Compound	Case	Method	Remark	Result
bare RuAl(110)	C atom (bonded to 3 H and In, and to Ru of the surface; one of 2 alike) of intact adsorbed InMe3, coverage 1.00 per nm²	r²SCAN+rVV10	at best metastable, as a reacted form is lower	shortest bond length C-H 1.09 Å; longest bond length C-H 1.12 Å; bond length C-In 2.26 Å; bond length C-Ru (to the surface) 2.46 Å; height above the adsorbate-free surface's top heavy atom 2.6 Å
AlN(0001), with NH2 on three in four of the top Al atoms and NH3 on the rest	ethanol adsorbed, 1.00 nm² cell	transition-state theory on optB88-vdW//r²SCAN+rVV10	not checked against measurements; the polar slab has an unscreened field	Arrhenius activation energy of molecular desorption (250 °C) 0.40 eV; log10 of the rate constant of molecular desorption in s⁻¹ (150 °C) 11.4; log10 of the rate constant of molecular desorption in s⁻¹ (250 °C) 12.3; log10 of the rate constant of molecular desorption in s⁻¹ (350 °C) 12.9
amorphous mixed oxide of indium, gallium and zinc in the atomic proportions 1:2:1	Zn atom (neighbours O at 1.91, 1.95 and 2.00 Å; H at 1.70 Å; nearest metal Ga at 2.85 Å; 1.7 Å from the defect) at an O vacancy holding one H (charge +1; as H on metal; the missing O was bonded to 1 Ga and 3 Zn; nearest metals Zn at 1.7 Å, Zn at 1.9 Å, Zn at 2.1 Å, Ga at 2.7 Å and In at 3.5 Å)	r2SCAN	such values missed their lab check; a learned potential made the glass	quadrupole coupling C_Q of ⁶⁷Zn 19.1 MHz; field-gradient asymmetry η 0.87
Hf(NMe2)4 adsorbed on bare monoclinic ZrO2(-111)	not dissociated, surface concentration 0.75E14 cm-2	RPBE-D3//r²SCAN+rVV10	not checked against measurements	adsorption energy (negative if bound) -2.98 eV
pristine Mo(110)	MoOCl4 adsorbed on a full inhibitor layer of butylphosphonic acid (bound by BuPO3H2 → PC4H10O3* + ½ H2; 5.9 per nm²), simulation cell cross-section 1.54 nm²	transition-state theory on r²SCAN+rVV10	not checked against measurements; each molecule is taken to wait as the bound ion; the adsorbed precursor is ionized, so this holds only at about one per cell; with estimated vibrations	Arrhenius activation energy of molecular desorption (400 °C) 1.80 eV; log10 of the prefactor of molecular desorption in s⁻¹ (400 °C) 16.6; log10 of the rate constant of molecular desorption in s⁻¹ (250 °C) -0.8; log10 of the rate constant of molecular desorption in s⁻¹ (400 °C) 3.1; log10 of the rate constant of molecular desorption in s⁻¹ (550 °C) 5.5
gas-phase WSCl4 fragmenting into WSCl3 and atomic chlorine	-	r²SCAN-D4//ωB97X-D3(BJ)	not checked against measurements	bond dissociation energy at 0 K 3.12 eV
cyclo[CH2CH2CH2CH2CH2] adsorbed on Rh(211)	-	optB88-vdW//rev-vdW-DF2	the same calculation in rev-vdW-DF2 missed its lab check	adsorption energy (negative if bound) -0.78 eV; formation energy (against CH4(g) and H2(g)) 2.70 eV
amorphous In-Ga-Zn oxide (In:Ga:Zn = 2:1:2)	O atom (bonded to 2 Ga and 2 Zn at 1.84 to 2.29 Å), defect-free, quenched sample 4	r²SCAN with semicore states	such values missed their lab check; a learned potential made the glass	quadrupole coupling C_Q of ¹⁷O 3.10 MHz